RPBE//rev-vdW-DF2 gives Al(CH₂CHCH₂)(C₂H₅)₂ on Al-terminated Ni₂Al₃(10-11) (remark: the same calculation in rev-vdW-DF2 missed its lab check) an adsorption energy ΔE_ads (exothermic negative) of -0.99 eV and a formation energy referenced to solid Al and gas-phase CH₄ and H₂ of 5.95 eV.
r²SCAN ΔSCF on r²SCAN+rVV10 geometries predicts that a C atom (bonded to 3 H and C; one of 3 alike) of intact adsorbed (2,4-dimethylpentadienyl)(ethylcyclopentadienyl)ruthenium on clean (110) surface of tungsten (surface coverage 0.88 nm⁻²) (remark: not checked against measurements; partly dissociated, with a bond stretched by over 18%) has a core-level C 1s binding-energy shift (relative to C bonded to 3 H and C in gaseous Ru(EtCp)(dmpd), C-C 1.50 Å, after adding the adsorbate-free surface's work function) of -0.33 eV, an initial-state part of the C 1s shift (relative to C bonded to 3 H and C in gaseous Ru(EtCp)(dmpd), C-C 1.50 Å, after adding the adsorbate-free surface's work function) of 1.61 eV and a final-state (screening) part of the C 1s shift (relative to C bonded to 3 H and C in gaseous Ru(EtCp)(dmpd), C-C 1.50 Å, after adding the adsorbate-free surface's work function) of -1.94 eV.